glassy Y2Si2O7, one Kr atom, at one cell's bottleneck, in a ring of 4 Y, 1 Si and 5 O atoms, centred 1.51 Å from the nearest atom of the undisturbed glass, closest contact Kr to O 2.53 Å | transition-state theory on r²SCAN+rVV10 (remark: not checked against measurements; a learned potential made the glass; bonds of the glass change; counted from a lower form of the glass; a lower path may be missing; uncertain by an order of magnitude or more; a real film may be far more permeable) | base-10 logarithm of the gas permeability of that cell in mol/(m·s·Pa) at 25 °C in the dilute limit -93.3 | base-10 logarithm of the gas permeability of that cell in mol/(m·s·Pa) at 200 °C in the dilute limit -64.2 | base-10 logarithm of the gas permeability of that cell in mol/(m·s·Pa) at 400 °C in the dilute limit -49.4 | base-10 logarithm of the gas permeability of that cell in mol/(m·s·Pa) at 900 °C in the dilute limit -34.5
borosilicate glass (BSG) with 4 B atoms per 15 Si atoms (Si30B8O72 cell), one CO2 molecule, at one cell's bottleneck, in a ring of 6 Si, 2 B and 8 O atoms, centred 1.98 Å from the nearest atom of the undisturbed glass, closest contact C to O 2.32 Å | transition-state theory on r²SCAN+rVV10 (remark: not checked against measurements; the glass is a bond-switching model; uncertain by an order of magnitude or more; a real film may be far more permeable) | base-10 logarithm of the gas permeability of that cell in mol/(m·s·Pa) at 200 °C in the dilute limit -24.1 | base-10 logarithm of the gas permeability of that cell in mol/(m·s·Pa) at 400 °C in the dilute limit -21.7 | base-10 logarithm of the gas permeability of that cell in mol/(m·s·Pa) at 900 °C in the dilute limit -19.0